Computed values

Task: estimate the DFT (PBEsol) result for tetragonal Bi2 Ca1 Mn1 (P4/nmm) (-3% isotropic strain within the (110) plane).
Answer: magnetic moment 0.00 μB/atom

Task: estimate the PBE+U result for tetragonal Ni2 O5 Sb1 (I41/amd).
Answer: magnetic moment 0.38 μB/atom

Task: estimate the DFT (PBE) result for KMnP (P4/nmm) (+3% biaxial strain in the (001) plane, other dimensions held) (remark: not the ground state).
Answer: magnetic moment 0.53 μB/atom

Task: estimate the DFT (PBEsol) result for Eu2AgCuP2 (P-6m2).
Answer: magnetic moment 2.34 μB/atom

Task: estimate the r2SCAN meta-GGA result for Fe6Co5Ni (Pmmm).
Answer: magnetic moment 2.33 μB/atom

Task: estimate the DFT (PBE) result for tetragonal Hf1 N2 V1 (P4/mmm) (-3.6% [100] uniaxial strain) (remark: not the ground state).
Answer: magnetic moment 0.35 μB/atom

Task: estimate the r2SCANh result for hexagonal Cs1 I3 Mn1 (P63/mmc).
Answer: magnetic moment 0.00 μB/atom

Q: What does mBJ give for rhombohedral Hf1 Ni2 O6 Ti1 (R3) (+1.6% isotropic strain within the (0001) plane)?
A: The magnetic moment is 0.40 μB/atom.

Q: What does DFT-LDA give for cubic Co1 Ni1 Ru2 (Fm-3m) (under an applied pressure of 6 GPa)?
A: The magnetic moment is 0.37 μB/atom.

Task: estimate the DFT (PBEsol) result for monoclinic F10 Fe2 Mg1 Zn1 (C2) (remark: not the ground state).
Answer: magnetic moment 0.71 μB/atom

Task: estimate the r2SCAN meta-GGA result for cubic Cu1 O2 (Fd-3m).
Answer: magnetic moment 0.33 μB/atom

Task: estimate the r2SCAN meta-GGA result for hexagonal Mn1 N1 (P63/mmc) (remark: not the ground state).
Answer: magnetic moment 1.32 μB/atom